DFT results

According to BEEF-vdW, Cd5Hg3S8 [P3m1] (P3m1 order with 25% unlike pairs) has a volume per atom of 27 Å^3/atom.
At the HSE06 hybrid DFT level, La1 N2 O1 Ta1 [Fmmm] (-0.75% equibiaxial strain in (001)) shows a volume per atom of 13 Å^3/atom.